First-principles data

At the DFT (r2SCAN) level, TbPt2Si2 (space group I4/mmm, no. 139) (remark: without LO-TO splitting) shows a highest zone-center phonon frequency of 444 cm-1.

At the DFT (r2SCAN) level, SrWN3 (space group P1, no. 1) (remark: without LO-TO splitting) shows a highest zone-center phonon frequency of 961 cm-1.

According to DFT (r2SCAN), Ag2PdF6 (space group P42/mnm, no. 136) (remark: has imaginary modes; without LO-TO splitting) has a highest zone-center phonon frequency of 549 cm-1.

According to r²SCAN+rVV10, germanium monosulfide (GeS) (space group Imm2, no. 44) (remark: without LO-TO splitting) has a highest zone-center phonon frequency of 309 cm-1.